DFT results

Calculations on a neutral Si-on-C antisite (site 1 of 2) in Si6GeC5 in P31m (36-atom cell, from the pure elements) with RPBE+D3 (remark: doubtful: it includes the strain energy of another functional's geometry) yield an E_form of 2.99 eV. Calculations on a neutral zirconium vacancy (VZr) in ZrTa2C3 in Immm, No. 71 (vs. pure elements, 30 atoms/cell) with PET-OMAD-S (machine-learned potential) yield an E_form of 5.89 eV. Calculations on a neutral silicon vacancy (VSi) in Y2GeSiO7 in Cm, No. 8 (vs. pure elements, 55 atoms/cell) with GGA-PBEsol yield an E_form of 16.02 eV. With GGA-PBEsol, we obtain for a neutral Se vacancy (3-fold site) in HAlSe2 in Pnma (32-atom cell, from the pure elements) an E_form of 1.22 eV. With rev-vdW-DF2, we obtain for a neutral Se-on-W antisite (next to 3 S and 3 Se) in W2S3Se in P3m1 (24-atom cell, from the pure elements) an E_form of 5.71 eV. Calculations on neutral interstitial germanium (Ge_i) in Sc2Ge2Te5 in P-3m1, No. 164 (vs. pure elements, 36 atoms/cell) with DFT-LDA (remark: doubtful: it includes the strain energy of another functional's geometry) yield an E_form of 0.90 eV. With GGA-PBE, we obtain for a neutral C vacancy (site 2 of 3) in Ge2Si7C3 in Cm (36-atom cell, from the pure elements) an E_form of 0.33 eV. Calculations on a neutral hafnium vacancy (VHf) in HfNbCN in P-6m2, No. 187 (vs. pure elements, 32 atoms/cell) with PET-OMat-S (machine-learned potential) yield an E_form of 4.66 eV.